* Co2Pt7 in P-31m: OFR2 E_form -0.06 eV atom⁻¹
* Hf3S5Te in P3m1: r2SCAN+D3(BJ) E_form -1.73 eV atom⁻¹